Simulation summary

OH-terminated amorphous Al2O3 (7.2 OH nm⁻²), reaction O-H* + GaMe3 → O-GaMe2* + CH4 (GaMe3 = trimethylgallium), A = 1.11 nm², P = 10 Pa / transition-state theory on r²SCAN+rVV10 (remark: this method missed its lab check on sticking probabilities; includes a surface proton's move; one patch of a glass that a learned potential made; the slab has a lower form) / Arrhenius activation energy Ea with the adsorbed state as initial state, T = 250 °C: 0.33 eV / log10 of the prefactor of the reaction from the adsorbed state in s⁻¹ at 250 °C: 12.9 / decadic logarithm of the rate coefficient in s⁻¹ for reaction out of the adsorbed state at 250 °C: 9.7
a-GaZnO (Ga:Zn = 1:5), Zn atom (bonded to 4 O; 3.69 Å from the defect) at an O vacancy holding one H (charge +1; as H on metal; the missing O was bonded to 4 Zn; nearest metals Zn at 1.7 Å, Zn at 2.1 Å, Zn at 2.7 Å, Zn at 2.7 Å and Ga at 3.2 Å) / LAK on r²SCAN geometries (remark: such values missed their lab check; a learned potential made the glass) / ⁶⁷Zn quadrupolar coupling constant C_Q: -19.8 MHz
clean Ge(001)-(2×1), neutral Sn atom on Ge's site, 1.28 nm² supercell / rev-vdW-DF2//r²SCAN+rVV10 (remark: r2SCAN+rVV10 missed its lab check) / surface-layer segregation energy, referenced to the ninth layer, negative if favourable: -0.49 eV / E_seg, 9th → 2nd layer (negative if favorable): -0.22 eV / E_seg(9→3), inter-row site, negative = favourable: -0.20 eV / E_seg(9→4), inter-row site, negative = favourable: -0.11 eV / energy of the atom in the fourth layer under a dimer row relative to the ninth layer: 0.02 eV / layer-9-to-layer-6 segregation energy, negative values favour segregation: -0.03 eV
gaseous RhBr, name: rhodium monobromide / CCSD(T)//ωB97X-D3(BJ) (remark: not checked against measurements; spin-contaminated) / vertical electron affinity (VEA): 1.57 eV / adiabatic electron affinity Eea: 1.64 eV / anion VDE: 1.64 eV
4H-carborundum, B incorporated on the Si sublattice paired with O incorporated on the C sublattice, lowest formation energy configuration for each q / r2SCAN (remark: not checked against measurements) / (+/0) CTL above the VBM: 2.30 eV / pressure coefficient of ε(+1/0) − EV: 6 meV/GPa / pressure derivative of the (+1/0) level depth below the conduction-band minimum: -3 meV/GPa
alpha-trisilicon tetranitride, Hf incorporated on the Si sublattice, Wyckoff 6c, CN = 4 (N), d_avg = 1.74 Å / HSE06 (remark: a further charge may be stable) / most positive thermodynamically stable charge state: 0.00 e
pristine Ru(0001), reaction Ti(NMe2)4 → C8H23N4Ti* + H* (by C-H scission; Ti(NMe2)4 = tetrakis(dimethylamido)titanium) at a full inhibitor layer of aniline (bound by aniline → C6H6N* + ½ H2; 1.9 per nm²), less one molecule per cell,, surface cell area 1.57 nm² / rev-vdW-DF2//r²SCAN+rVV10 (remark: not checked against measurements) / ETS relative to the separated reactants: -1.67 eV / transition-state energy relative to the adsorbed state: 0.43 eV / change in transition-state energy due to the inhibitor (inhibited − uninhibited, most favorable site on each): 0.98 eV / reaction energy to the adsorbed products, relative to the separated reactants: -2.65 eV
Si(001)-(2×1), bare except at the reaction site, reaction SiH3* → SiH2* + H* (decomposition of an adsorbed fragment; the group's H moves to a surface Si atom that is bonded to its site, and its Si atom bonds to a surface Si atom that is bonded to its site) at neighbouring atoms of two dimers in one row (Si-SiH3 and Si-H), 2.36 nm² supercell / HSE06-D3(BJ)//r²SCAN+rVV10 (remark: not checked against measurements) / ΔE_rxn, product at the best site found: -0.87 eV
C atom adsorbed on the Al/Ni-terminated (110) surface of NiAl / RPBE//rev-vdW-DF2 (remark: the same calculation in rev-vdW-DF2 missed its lab check) / ΔE_form (ref. CH4(g) and H2(g)): 2.40 eV
TiN(100) (bare) vs. a-Si3N4 (NH2: 4.3 nm⁻², NH: 4.3 nm⁻²), initial uptake of (2,4-dimethylpentadienyl)(ethylcyclopentadienyl)ruthenium after the inhibitor butanal (100 Pa; a full layer wherever it stays), 10 Pa precursor partial pressure / transition-state theory on rev-vdW-DF2//r²SCAN+rVV10 (no better than guessing on published processes) (remark: this method missed its lab check on sticking probabilities; first steps on ideal surfaces, not a film's selectivity; one patch of a glass that a learned potential made; the slab has a lower form; this approach missed its lab check on selectivity; uptake on Si3N4 may be too low; uptake on TiN(100) may be too low) / decades of uptake selectivity, TiN(100) over Si3N4, at 250 °C: -49.1 / decades of uptake selectivity, TiN(100) over Si3N4, at 350 °C: -42.2
pristine monoclinic HfO2(-111), C atom (in C4F5; bonded to 2 F and C) of reacted hexafluorobutadiene (split into C4F5 (on Hf and O) and F (on Hf)), coverage 0.76 × 10¹⁴ cm⁻² / r²SCAN ΔSCF on r²SCAN+rVV10 geometries (remark: not checked against measurements; other products may be lower; less sure, as electrons probably drifted into a level that the hole pulls down) / BE(C 1s) − BE(C 1s, C bonded to 2 F and C in C4F6 gas): -0.45 eV / relaxation contribution to the C 1s chemical shift, referenced to carbon bonded to 2 F and one C in the free C4F6 molecule: -0.95 eV
amorphous multicomponent oxide with In, Ga and Zn cations in a mole ratio of 1:2:1, Ga atom (bonded to 4 O at 1.82 to 1.85 Å), defect-free, melt-quenched sample 2 / r2SCAN (remark: such values missed their lab check; a learned potential made the glass) / C_Q (e²qQ/h) of ⁷¹Ga: -5.6 MHz / EFG asymmetry parameter η: 0.82
diamond-cubic Ge (space group Fd-3m), Ta on Ge's site, charge -1, 2 unpaired electrons, no free-carrier scattering, 1e20 defects/cm³ / PBEsol (partly with r²SCAN force constants) + T-matrix and Boltzmann transport (remark: the same calculation in r2SCAN missed its lab check on dopants that give free carriers; leaves out scattering by the defect's spin or reorientation; from a small supercell, whose images affect the defect strongly; the host's gap nearly or wholly closes in this functional; sensitive to a small gap between the defect's levels) / average mass-only phonon-defect scattering rate at 0.5 THz: 0.034 ns⁻¹ / average mass-only phonon-defect scattering rate at 1 THz: 0.86 ns⁻¹ / average mass-only phonon-defect scattering rate at 1.5 THz: 21 ns⁻¹ / average mass-only phonon-defect scattering rate at 2 THz: 39 ns⁻¹ / average mass-only phonon-defect scattering rate at 3 THz: 19 ns⁻¹ / average mass-only phonon-defect scattering rate at 4 THz: 13 ns⁻¹
nitrogen-on-oxygen substitutional defect in amorphous indium-gallium-zinc oxide (In:Ga:Zn molar ratio of 2:1:1), site: O, original coordination: 2 Zn (1.91, 1.95 Å) + 2 In (2.18, 2.28 Å), Fermi level: CBM, reference states: ½N2 and ½O2 / DD-PBE0 (remark: a learned potential made the glass; not checked against measurements, and a related check on crystals missed; one site in one model) / E_f (q = +1): 6.11 eV / E_f (q = -1): 3.72 eV
the reaction MoHCp(CO)3* + O* → MoH(CO)3* + cyclo[CH(O)CHCHCHCH]* on Mo(110) / harmonic transition-state theory on r²SCAN+rVV10//rev-vdW-DF2 (remark: the same calculation in rev-vdW-DF2 missed its lab check on barriers; only an estimate, as no saddle converged) / log₁₀(k1/s⁻¹), forward step, per site with θ = 1 for each adsorbed reactant, T = 200 °C: -19.4 / log₁₀(k1/s⁻¹), forward step, per site with θ = 1 for each adsorbed reactant, T = 300 °C: -13.7 / log₁₀(k1/s⁻¹), forward step, per site with θ = 1 for each adsorbed reactant, T = 400 °C: -9.6 / log10 of the reverse rate coefficient in s⁻¹ per surface site at 300 °C, for unit coverages of the reacting species: -2.4
WF6 adsorbed on α-quartz SiO2(0001) with 9.7 geminal silanols per nm², coverage 0.70 per nm², intact / r²SCAN+rVV10 / surface distortion energy: 0.00 eV / distortion energy of the adsorbate, E_dist,ads: 0.00 eV / interaction energy of the deformed adsorbate and surface: -0.34 eV / change in nonlocal dispersion energy on adsorption: -0.21 eV
amorphous InGaZnO4, O atom (neighbours In at 2.08 Å (which has 5 O), In at 2.08 Å (5 O), In at 2.18 Å (5 O); 2.66 Å from the defect) at an O vacancy (charge +1; the missing O was bonded to 2 In and 2 Zn; nearest metals Zn at 1.9 Å, In at 2.1 Å, In at 2.4 Å, Ga at 3.0 Å and Zn at 3.4 Å) / LAK on r²SCAN geometries (remark: a learned potential made the glass; it may ionize in a larger cell; this form is never the stable one in HSE06) / s-orbital spin population in the atom's PAW sphere: 0.005 electrons / l = 1 projected spin population in the atom's PAW augmentation sphere: 0.041 electrons
bare Cu(111) versus amorphous SiO2 with 4.1 OH per nm², initial uptake of tetrakis(ethylmethylamido)hafnium after the inhibitor butanethiol (100 Pa; a full layer wherever it stays), precursor at 10 Pa / transition-state theory on optB88-vdW//r²SCAN+rVV10 (no better than guessing on published processes) (remark: r2SCAN+rVV10 missed its lab check on sticking probabilities; first steps on ideal surfaces, not a film's selectivity; one patch of a glass that a learned potential made; the limits are for a further step that takes 1 s or no time; the slab has a lower form; this approach missed its lab check on selectivity; uptake on Cu(111) is rough; uptake on SiO2 may be too high) / minimum log10 ratio of the uptake rate on Cu(111) to that on SiO2 at 150 °C: -34.5 / minimum log10 ratio of the uptake rate on Cu(111) to that on SiO2 at 250 °C: -29.5 / orders of magnitude by which uptake on Cu(111) is faster than on SiO2 at 150 °C, upper limit: -20.9 / orders of magnitude by which uptake on Cu(111) is faster than on SiO2 at 250 °C, upper limit: -18.4
beta-gallia (space group C2/m), Mg incorporated on the Ga sublattice, charge -1, on the Ga site with 6 O at 1.94 to 2.07 Å, atom: O with 2 Ga at 1.81 to 1.90 Å and 1 Mg at 2.02 Å, 2.0 Å from the defect / PBEsol ΔSCF on r²SCAN geometries (remark: such values missed their lab check) / O 1s binding energy shift with respect to the corresponding site in the pristine bulk: -0.87 eV / O 1s XPS chemical shift vs. the mean of all oxygen sites in the defect-free crystal: -1.09 eV
bare Ir(111) surface, Cl atom (bonded to Si, and to Ir of the surface; Cl-Si 2.43 Å, Cl-surface Ir 2.42 Å; one of 2 alike) of intact adsorbed SiHCl3, coverage 0.98 × 10¹⁴ cm⁻² / PBEsol ΔSCF on r²SCAN+rVV10 geometries (remark: not checked against measurements; partly dissociated, with a bond stretched by over 18%; at best metastable, as a reacted form is lower) / Cl 2p3/2 core-electron binding energy shift (ΔCEBE) relative to Cl bound to Si in an isolated SiHCl3 molecule once the adsorbate-free substrate's work function is added: -2.77 eV
double-layer α-In2Se3 with an AbBcA lower layer (4-fold side down) and a BaCcB upper layer (4-fold side up), under a normal load of 4 GPa, stacking sequence read from the bottom, uppercase = anion / HSE06 on r²SCAN+rVV10 geometries (remark: not checked against measurements; a layer's own planes slip at some shifts, so it may keep its form only by symmetry) / valence-band maximum (VBM) energy referenced to the upper vacuum level, at a fraction 0.42 of the path from Γ to K: -5.163 eV / fraction of the VBM probability density in layer 1 from the bottom: 51 % / fraction of the VBM probability density in layer 2 from the bottom: 49 % / Γ-valley conduction band edge Ec relative to the vacuum level on the upper side: -4.094 eV / fraction of the CBM probability density in layer 1 from the bottom: 48 % / fraction of the CBM probability density in layer 2 from the bottom: 52 %
hydroxylated m-ZrO2(-111) surface (4.5 bridging OH/nm²), reaction RuCpEt(CO)2 → Ru(C5H5)(CO)2* + Et* (RuCpEt(CO)2 = dicarbonyl(cyclopentadienyl)(ethyl)ruthenium), surface cell area 1.33 nm² / r²SCAN+rVV10 / d(Ru–O) of the new bond in the product: 2.08 Å / d(C–Zr) of the new bond in the product: 2.37 Å
the gas-phase protolysis MoO2F2 + N2H4 → MoO2(NH2NH)F + HF / transition-state theory with Eckart tunneling on CCSD(T)//ωB97X-D3(BJ) (remark: the same calculation in ωB97M-V missed its lab check on rates; its basis overbinds saddles with such heavy atoms, so the barrier is probably too low) / log10(k∞/cm³ molecule⁻¹ s⁻¹) at 100 °C: -15.2 / log10(k∞/cm³ molecule⁻¹ s⁻¹) at 200 °C: -15.0 / log10(k∞/cm³ molecule⁻¹ s⁻¹) at 300 °C: -14.9 / log10(k∞/cm³ molecule⁻¹ s⁻¹) at 400 °C: -14.8
Pd + Os system (two neutral atoms in free space), putative electronic ground state / scalar-relativistic r²SCAN / energy separation of the two lowest-lying electronic configurations found at an internuclear distance of 0.4 Å: 0.48 eV / energy separation of the two lowest-lying electronic configurations found at an internuclear distance of 0.45 Å: 0.31 eV / energy separation of the two lowest-lying electronic configurations found at an internuclear distance of 0.5 Å: 0.18 eV / energy separation of the two lowest-lying electronic configurations found at an internuclear distance of 0.6 Å: 0.85 eV / energy separation of the two lowest-lying electronic configurations found at an internuclear distance of 0.7 Å: 0.14 eV / energy separation of the two lowest-lying electronic configurations found at an internuclear distance of 0.8 Å: 0.57 eV